CoNiSi4 (P4/mmm), (101)-oriented surface, 9.3 Å thick film / LDA / work function: 5.1 eV
Hf2SiSn (P21/m), (010) surface, 5.9 Å film / PBEsol / work function: 4.1 eV
HfTaTe4 (P2/m) / r²SCAN+D3(BJ) / mean spacing of the layers: 6.798 Å
Ag6InSn (P4/mmm), neutral Ag vacancy (site 1 of 2), 32-atom cell, from the pure elements / SevenNet-l3i5 (machine-learned potential) / formation energy: 0.3 eV
V2O5 (Pnma), N substituting for O (site 2 of 4), 1 in 20 / LDA+U / net spin moment of the cell: 1 μB / largest spin moment on one atom: 0.460 μB
NaAlGe (P4/nmm), (100)-oriented surface, 4.2 Å thick film / PBEsol / electron affinity: 3.1 eV
ordered Sn0.5Ge0.5Sb2Te4 (C2/m), sheet, 2-layer-thick film / HSE06@PBE / ionization potential: 4.7 eV
HfThSi2O8 (I-4m2), (100) surface, 3.4 Å film / MACE-MPA-0 (machine-learned potential) / surface energy: 0.8 J/m²
Sn3S2Se (Fmmm) / PBEsol / density: 5.628 g/cm³ / mean distance to the nearest neighbour: 2.857 Å / mean distance from Sn to its 6 nearest neighbours: 2.907 Å
alpha-zirconium monosilicide (Pnma), (001)-oriented surface, 10.6 Å thick film / SevenNet-0 (machine-learned potential) / surface energy: 2.1 J/m²
CoRu3Si8 (Pm-3m) / MACE-MPA-0 (machine-learned potential) / volume: 15 Å³ per atom
MnPS3 (C2/m), Ge substituting for Mn, 1 in 6 / rev-vdW-DF2 / net spin moment of the cell: 5 μB / largest spin moment on one atom: 4.173 μB